## ScTiN in R-3m
r²SCAN results
remark: the magnetic order is undecided
magnetic moment: 0.06 Bohr magnetons per atom

## c-Na3SbS4
GGA-PBEsol results
magnetic moment: 0.00 Bohr magnetons per atom

## CeFePN in P4/nmm
r²SCAN results
largest local moment: 0.67 μB
magnetization: 0.00 T
absolute spin polarisation at the Fermi level: 0.0 %
energy change from FM to the most stable non-FM ordering: -9.7 meV per magnetic atom

## MgCd(SeCN)4 in P-1
r²SCAN results
calculated density: 3.14 g/cm³
energy relative to the most stable decomposition products: 353 meV/atom
cohesive energy Ec: 4.44 eV/atom

## Li2HfF6 in P-31m
HSE06, on the structure from r2SCAN, of the electrons alone, at long wavelengths results
HSE06 refractive index: 1.471
optical birefringence from the HSE06 hybrid functional: 0.006

## NbSiSb in P4/nmm
vdW-DF-cx results
magnetic moment: 0.00 Bohr magnetons per atom

## Bi2Nb3S6 in P-62m
GGA-PBEsol results
calculated energy band gap: 0.00 eV

## Y3Ag2Hg3 in P-62m
LDA results
calculated energy band gap: 0.00 eV

## LiAuF2 in R-3m
r²SCAN results
magnetic moment: 0.00 Bohr magnetons per atom

## Li2SrSnS4 in I-42m
r2SCAN+rVV10 results
incompressibility: 44 GPa

## BaAg3Sb2 in C2/m
r²SCAN results
formation enthalpy: -0.40 eV/atom

## LiAlS2 in P4_12_12
r²SCAN results
formation enthalpy: -1.44 eV/atom